Simulation summary

## hexagonal Ir$_2$Si$_3$ in P6$_3$/mmc
HSE06 results
minimum optical phonon frequency ω$_{min}$ at the Γ point (imaginary modes negative): 65.69 cm⁻¹

## RuPt3Ni2 in P3m1
PBEsol results
minimum optical phonon frequency ω$_{min}$ at the Γ point (imaginary modes negative): 37.25 cm⁻¹

## cubic Nb$_2$TaTi in F$\bar{4}$3m
BEEF-vdW results
minimum optical phonon frequency ω$_{min}$ at the Γ point (imaginary modes negative): 102.1 cm⁻¹

## tetragonal B$_2$PN in I$\bar{4}$2d
LDA results
minimum optical phonon frequency ω$_{min}$ at the Γ point (imaginary modes negative): 397.8 cm⁻¹
direction-averaged optical dielectric constant: 7.718
n$_∞$ (orientational average): 2.778
birefringence Δn (n$_e$ − n$_o$): -0.005

## SrNiCuGa in R3m
HSE06 results
minimum optical phonon frequency ω$_{min}$ at the Γ point (imaginary modes negative): 67.60 cm⁻¹

## hexagonal ordered Hg$_{0.5}$Zn$_{0.5}$S$_{0.5}$Se$_{0.5}$ in P6$_3$mc
r2SCAN results
minimum optical phonon frequency ω$_{min}$ at the Γ point (imaginary modes negative): 22.24 cm⁻¹

## orthorhombic CaCl2 in Pnnm
PET-OMAD-S (machine-learned potential) results
minimum optical phonon frequency ω$_{min}$ at the Γ point (imaginary modes negative): 47.43 cm⁻¹

## monoclinic CdCa$_4$SrS$_6$ in C2/m
PET-OMAD-S (machine-learned potential) results
minimum optical phonon frequency ω$_{min}$ at the Γ point (imaginary modes negative): 64.98 cm⁻¹